Simulation summary

With rev-vdW-DF2, we obtain for the band of the symmetric N-C stretch of CH3 bonded to N (mixed with the rock of CH3 bonded to N; one mode per cell) at the reacting site after the step O-H* + SiMe2(NMe2)2 → O-SiMe2(NMe2)* + HNMe2 on hydroxylated monoclinic HfO2(-111) with terminal and bridging OH densities of 2.3 and 2.3 nm⁻² respectively (1.3 nm² cell) (remark: not checked against measurements; the product may have lower forms) an IR intensity per cell with the field normal to the surface of 16 km/mol. With r²SCAN+rVV10, we obtain for the band of the bend of OH bonded to Si (mixed with the antisymmetric Si-O stretch of OH bonded to Si; motion of the slab's own bonds; the lower in wavenumber of 2 such; 5 modes per cell) on α-quartz SiO2(0001) with 9.7 geminal silanols per nm² (1.4 nm² cell) (remark: not checked against measurements) an IR intensity per cell with the field normal to the surface of 190 km/mol. With DFT-PBEsol, we obtain for the band of the skeletal bend at N bonded to two C and Si (mixed with the motion of the slab's own bonds; skeletal bend at Si bonded to N and three Si; the lower in wavenumber of 2 such; one mode per cell) at the reacting site after the step Hf(NEtMe)4 → Hf(NEtMe)3* + NEtMe* on p(2×2) buckled-dimer reconstruction of clean Si(100) (1.2 nm² cell) (remark: not checked against measurements; the product may have lower forms; less sure, as it couples to atoms that were held; rough, from few k-points) an infrared intensity per cell, sum of the two in-plane polarizations of 1.7 km/mol. Calculations on the band of the in-plane vibration of H bonded to three Ru (the lower in wavenumber of 2 such; one mode per cell) at the reacting site after the step N2H4 → NHNH2* + H* (N2H4 dissociates at a bond to H) on bare Ru(0001) (1.0 nm² cell) with r²SCAN+rVV10 (remark: not checked against measurements; the product may have lower forms) yield an IR intensity per cell with the field normal to the surface of 0.0 km/mol. With DFT-PBEsol, we obtain for the band of the N-C stretch of CH2 bonded to C and N (mixed with the rock of CH3 bonded to N; rock of CH3 bonded to C; the 2nd highest in wavenumber of 3 such; 2 modes per cell) at the reacting site after the step Hf(NEtMe)4 → Hf(NEtMe)3* + NEtMe* on bare (0001) surface of β-Si3N4 (1.5 nm² cell) (remark: not checked against measurements; the product may have lower forms; rough, from few k-points) an infrared intensity per cell, sum of the two in-plane polarizations of 53 km/mol. Calculations on the band of the bend of OH bonded to two Al (the 3rd highest in wavenumber of 4 such; 2 modes per cell) at the reacting site before the step O-H* + SiMe3Cl → O-SiMe3* + HCl on hydroxylated (0001) surface of α-Al2O3 at a bridging OH coverage of 15.3 nm⁻² (1.4 nm² cell) with HSE06-D3(BJ) (remark: not checked against measurements; less sure, as it couples to atoms that were held) yield an IR intensity per cell with the field normal to the surface of 4.5 km/mol. Calculations on the band of the bend of SiH bonded to three C (2 modes per cell) at the reacting site before the step H* + H* → H2(g) (at an atom of a step's edge and the lower terrace's nearest (C-H and Si-H); with very narrow terraces) on H-covered 4H-SiC(0001) with bilayer steps (2.6 nm² cell) with DFT-PBEsol (remark: not checked against measurements; less sure, as it couples to atoms that were held; rough, from few k-points) yield an infrared intensity per cell, sum of the two in-plane polarizations of 750 km/mol. Calculations on the band of the twist of SiH2 bonded to two Ge (2 modes per cell) at the reacting site before the step H* + H* → H2(g) (with both atoms from the first of two neighbouring top atoms that aren't dimerised (SiH-H and SiH-H); each site atom also has an outer H) on H-covered Ge(001)-2×1, with its top layer of Si (2.6 nm² cell) with r²SCAN+rVV10 (remark: not checked against measurements; this method's intensities are noisy on Si and Ge, and weak ones by twofold or more) yield an IR intensity per cell with the field normal to the surface of 0.0 km/mol.